First-principles data

Within r2SCAN+D4, rhombohedral CrSc$_{3}$O$_{6}$ (space group R-3) (remark: without LO-TO splitting) is found to have a highest optical phonon frequency at Γ of 703 cm-1.
spinel CdCr2S4 (space group Fd-3m) was studied in LAK, where its net spin moment equals 0.86 μ_B/atom. In experiments on it, the saturation moment per atom is 0.793 μB (spinel, single crystal, 4.2 K, vapor transport grown).